When a freestanding sheet of WPI (keeping the WPBr lattice) is calculated with DFT-PBE (remark: doubtful), the electron affinity is 5.47 eV.
We ran DFT (LDA) on a freestanding sheet of Cu₂WS₂Se₂ (strained +1.6% along both in-plane axes) (remark: doubtful) and found that its electron affinity is 4.49 eV.
We ran HSE06@PBE on a freestanding sheet of HfSn₂S₄Se₂ (strained +2.4% along both in-plane axes) (remark: doubtful) and found that its electron affinity is 5.59 eV.
When a freestanding sheet of bismuth sulfide (Bi₂S₃) (uniaxial ε = +3% along the shortest lattice translation) is calculated with DFT (LDA), the electron affinity is 5.66 eV.
We ran PBE+D3(BJ) on a sheet of Bi2Te3 and found that its electron affinity is 3.65 eV.
We ran PBE0@PBE on a freestanding sheet of ordered W₀.₅Mo₀.₅S₂ (strained +1% along both in-plane axes) and found that its electron affinity is 3.65 eV.
When a sheet of Pb2SSe is calculated with DFT-PBEsol (remark: doubtful), the electron affinity is 3.16 eV.
When a freestanding sheet of ZrSnS₂Se₂ is calculated with DFT-HSE06 (remark: doubtful: the step to a band edge, which was taken from another method's bands, may not hold here), the electron affinity is 6.07 eV.
We ran RPBE on a sheet of ZrNBr (+1% biaxial strain in its plane) and found that its electron affinity is 4.69 eV.
We ran DFT-PBE on a freestanding sheet of MoSeTe (remark: doubtful) and found that its electron affinity is 3.53 eV.
When a freestanding sheet of Sb₂Te₃ (strained +3% along both in-plane axes) is calculated with r2SCAN+D3(BJ), the electron affinity is 4.59 eV.
When a freestanding sheet of Sn₂GeMgO₄ (+1.6% uniaxial strain along the shortest lattice vector, other dimensions fixed) is calculated with HSE06@PBE (remark: doubtful), the electron affinity is 1.93 eV.